Computed values

Calculations on β-NaS in P63/mmc (+1% biaxial strain in the (0001) plane, other dimensions held) with PBEsol yield an average nearest-neighbor distance of 2.524 angstrom, a shortest Na–neighbor distance in the first coordination shell of 2.813 angstrom and a longest center-to-vertex distance in the Na coordination polyhedron of 2.966 angstrom.